DFT results

crystal & space group & system & theory & remark & result \\
\hline
BaPb$_3$Ti$_2$Nb$_2$O$_{12}$ & No. 107 & - & r²SCAN & - & average volume per atom 13.0 Å³/atom \\
Nb$_{14}$WRh & No. 65 & neutral Nb vacancy (site 2 of 6), 32-atom cell & r²SCAN & - & mean outward displacement of first-shell atoms from the defect site -0.050 angstrom; maximum host-atom displacement 0.057 angstrom \\
Si$_7$C$_4$Ge$_3$ & No. 1 & neutral Si vacancy (site 5 of 7), 28-atom cell, from the pure elements & r²SCAN & - & defect formation enthalpy ΔH$_f$ 1.36 eV \\
InAl5As2Sb4 & P3m1 & Sn substituting for Sb (site 3 of 4), 1 in 12 & GGA-PBEsol & doubtful & substitution energy 0.92 eV \\